First-principles data

Q: What does optPBE-vdW give for the neutral V_{Si} defect (site 11 of 11) in Sn₂GeSi₁₁ (space group Cm) (42-atom cell, from the pure elements) (remark: doubtful: it includes the strain energy of another functional's geometry)?
A: The defect formation energy is 2.7 eV.

Q: What does DFT-PBEsol give for a neutral Ga vacancy in Ga2BAs3 (space group I-4m2) (54-atom cell, from the pure elements) (remark: doubtful)?
A: The defect formation energy is 1.8 eV.

Task: estimate the r²SCAN-L result for a neutral Ni-on-Mg antisite in Mg2Ni3B (space group R-3m) (24-atom cell, from the pure elements) (remark: doubtful: it includes the strain energy of another functional's geometry).
Answer: defect formation energy 0.7 eV

Q: What does r²SCAN+D3(BJ) give for the neutral Hᵢ defect in La₂ZnGe (space group Fm3̄m) (32-atom cell, from the pure elements)?
A: The defect formation energy is -0.2 eV.

Task: estimate the r²SCAN+SOC result for the neutral Alᵢ defect in Hf₂AlN (space group R3̄m) (28-atom cell, from the pure elements) (remark: doubtful: it includes the strain energy of another functional's geometry).
Answer: defect formation energy 2.3 eV

Task: estimate the PET-OMat-S+D3(BJ) (machine-learned potential) result for the neutral Cuᵢ defect in SrAuAs (space group P6₃/mmc) (24-atom cell, from the pure elements) (remark: doubtful).
Answer: defect formation energy 1.8 eV

Q: What does optPBE-vdW give for the neutral V_{Sn} defect in CdSn₂Te₃ (space group I4/mmm) (30-atom cell, from the pure elements) (remark: doubtful: it includes the strain energy of another functional's geometry)?
A: The defect formation energy is 0.5 eV.

Task: estimate the DFT (LDA) result for the neutral V_{Sn} defect (next to 3 Sb and 3 Se) in Sn₆Sb₂TeSe₃ (space group P1̄) (36-atom cell, from the pure elements) (remark: doubtful: it includes the strain energy of another functional's geometry).
Answer: defect formation energy 0.8 eV

Task: estimate the DFT-HSE06 result for the neutral Inᵢ defect in Au₃In₄Sb₂ (space group P3m1) (36-atom cell, from the pure elements) (remark: doubtful: it includes the strain energy of another functional's geometry).
Answer: defect formation energy 1.6 eV

Q: What does SevenNet-0+D3(BJ) (machine-learned potential) give for a neutral Zn-on-Hf antisite in HfZrZn2 (space group P4/mmm) (32-atom cell, from the pure elements)?
A: The defect formation energy is 0.5 eV.

Task: estimate the DFT-r2SCAN result for the neutral V_{P} defect (site 1 of 4) in ordered AlP₀.₇₅As₀.₂₅ (space group Amm2) (32-atom cell, from the pure elements).
Answer: defect formation energy 4.8 eV

Task: estimate the DFT-PBEsol result for a neutral Zn vacancy in ZnBiInS4 (space group Imma) (28-atom cell, from the pure elements).
Answer: defect formation energy 2.6 eV